Computed values

compound	case	functional	remark	result
H-covered (000$\bar{1}$) surface of InN	reaction GaH(g) → GaH* (adsorption of a growth species), three out of four top-layer atoms carry H, 1.30 nm² simulation cell	RPBE//r2SCAN+rVV10	not checked against measurements	adsorption energy (negative if bound) -0.90 eV
atomic H on the TiN(100) surface	1.4 hydrogen atoms per square nanometre, energetically most favourable site	RPBE on rescaled rev-vdW-DF2 geometries	the same calculation in rev-vdW-DF2 missed its lab check on pure metals; run without spin, though it may be magnetic	adsorption energy (H taken from gaseous ½ H2, negative if exothermic) 0.42 eV